Simulation summary

We ran r2SCAN meta-GGA on F30H11LiN6Sc12 in P1 and found that its shear modulus is 31 GPa and its Young's modulus is 69 GPa.
We ran r2SCAN+rVV10 on Ag15AlSn7TcSe8S16 in P1 and found that its shear modulus is 11 GPa and its Young's modulus is 30 GPa.